DFT results

Ta4Nb3Rh (P4/mmm) / r2SCAN / resistivity–mean free path product along the worst axis: 12.8 ×10⁻¹⁶ Ω m²
La3Cu2Zn2Si4 (Immm) / r2SCAN / resistivity–mean free path product along the worst axis: 43.1 ×10⁻¹⁶ Ω m²
ScPd2Si3 (C2/m) / r2SCAN / resistivity–mean free path product along the worst axis: 29.1 ×10⁻¹⁶ Ω m²
La2Ni4AlP3 (P-4m2) / r2SCAN / resistivity–mean free path product along the worst axis: 28.3 ×10⁻¹⁶ Ω m²
NbRuSn (P-62m) / r2SCAN / resistivity–mean free path product along the worst axis: 44.8 ×10⁻¹⁶ Ω m²
Sr2Ag4Zn3Al (P-4m2) / r2SCAN / resistivity–mean free path product along the worst axis: 23.1 ×10⁻¹⁶ Ω m²
Fe2PdP (Cmcm) / r2SCAN / resistivity–mean free path product along the worst axis: 45.0 ×10⁻¹⁶ Ω m²
BaIr4B4 (P4_2/n) / r2SCAN / resistivity–mean free path product along the worst axis: 38.3 ×10⁻¹⁶ Ω m²
Zr3Ti2Ga3 (P6_3/mcm) / r2SCAN / resistivity–mean free path product along the worst axis: 34.3 ×10⁻¹⁶ Ω m² / current spin polarization: -18 %
Rb2Hg7 (P-3m1) / r2SCAN / resistivity–mean free path product along the worst axis: 29.7 ×10⁻¹⁶ Ω m²
Hf3Ru4Sb (R-3m) / r2SCAN / resistivity–mean free path product along the worst axis: 33.6 ×10⁻¹⁶ Ω m² / current spin polarization: 70 %
Ta4Nb5Ru (P4/mmm) / r2SCAN / resistivity–mean free path product along the worst axis: 15.4 ×10⁻¹⁶ Ω m²
Ca2Mn3CuGe4 (P-4m2) / r2SCAN / resistivity–mean free path product along the worst axis: 104 ×10⁻¹⁶ Ω m² / current spin polarization: 73 %
ZrTi3Zn4 (P4/mmm) / r2SCAN / resistivity–mean free path product along the worst axis: 69.4 ×10⁻¹⁶ Ω m²
Sc3IrCu (Cmcm) / r2SCAN / resistivity–mean free path product along the worst axis: 19.6 ×10⁻¹⁶ Ω m²
Y2MgHfN (P4/mmm) / r2SCAN / resistivity–mean free path product along the worst axis: 15.8 ×10⁻¹⁶ Ω m²
TiNbMn4 (R3m) / r2SCAN / resistivity–mean free path product along the worst axis: 16.2 ×10⁻¹⁶ Ω m² / current spin polarization: -6 %
SrNiHf2N4 (Cmcm) / r2SCAN / resistivity–mean free path product along the worst axis: 412 ×10⁻¹⁶ Ω m²
Ni5CuAl4 (P4/mmm) / r2SCAN / resistivity–mean free path product along the worst axis: 15.0 ×10⁻¹⁶ Ω m²
Pd4PtAu3 (I4/mmm) / r2SCAN / resistivity–mean free path product along the worst axis: 12.4 ×10⁻¹⁶ Ω m² / current spin polarization: 20 %
LaCuAu4Ga2 (R-3m) / r2SCAN / resistivity–mean free path product along the worst axis: 34.3 ×10⁻¹⁶ Ω m²
Hf2VPd4As4 (Pm) / r2SCAN / resistivity–mean free path product along the worst axis: 95.5 ×10⁻¹⁶ Ω m² / current spin polarization: 5 %
FeIr4CuGa2 (P4/mmm) / r2SCAN / resistivity–mean free path product along the worst axis: 14.3 ×10⁻¹⁶ Ω m² / current spin polarization: 50 %
Sc2AsS (P6_3/mmc) / r2SCAN / resistivity–mean free path product along the worst axis: 26.9 ×10⁻¹⁶ Ω m²
BaIrO3 (C2/c) / r2SCAN / resistivity–mean free path product along the worst axis: 87.1 ×10⁻¹⁶ Ω m² / current spin polarization: -89 %
Y5PdSe4 (C2/m) / r2SCAN / resistivity–mean free path product along the worst axis: 47.9 ×10⁻¹⁶ Ω m²
Y3Sc2Sn3 (P6_3/mcm) / r2SCAN / resistivity–mean free path product along the worst axis: 50.2 ×10⁻¹⁶ Ω m² / current spin polarization: 57 %
Sr2Y2Ge2O (I4/mmm) / r2SCAN / resistivity–mean free path product along the worst axis: 441 ×10⁻¹⁶ Ω m²
Sr2AgZn3 (Imm2) / r2SCAN / resistivity–mean free path product along the worst axis: 17.9 ×10⁻¹⁶ Ω m²
CaLaGa (Cmcm) / r2SCAN / resistivity–mean free path product along the worst axis: 78.3 ×10⁻¹⁶ Ω m² / current spin polarization: 40 %
Ni9Ge2Sb (P4/mmm) / r2SCAN / resistivity–mean free path product along the worst axis: 31.5 ×10⁻¹⁶ Ω m²
Pt2Sb (C2/m) / r2SCAN / resistivity–mean free path product along the worst axis: 20.3 ×10⁻¹⁶ Ω m²